Calculated properties

PBEsol gives Pt6CrV (P-6m2, No. 187) (remark: doubtful: two programs disagree under PBEsol) a DOS near EF (about ±0.2 eV) of 1.234 states/eV per atom, a spin polarization P close to the Fermi level of 42.08 % and a highest spin magnetic moment among all atomic sites of 2.591 μB.
optB86b-vdW gives Mn3ReHf2 (R-3m, No. 166) a DOS near EF (about ±0.2 eV) of 0.840 states/eV per atom, a spin polarization P close to the Fermi level of 28.30 % and a highest spin magnetic moment among all atomic sites of 1.182 μB.
PBEsol predicts that Fe3Co3Pt2 (Fmmm) (-2.25% biaxial strain in the (010) plane, other dimensions held) has a DOS near EF (about ±0.2 eV) of 1.062 states/eV per atom, a spin polarization P close to the Fermi level of -25.11 %, a highest spin magnetic moment among all atomic sites of 2.623 μB and a mean in-plane stress σ∥ (positive = tensile) of -12.41 GPa.
r2SCAN gives MoCo4Ta5 (P4/mmm, No. 123) a DOS near EF (about ±0.2 eV) of 1.042 states/eV per atom.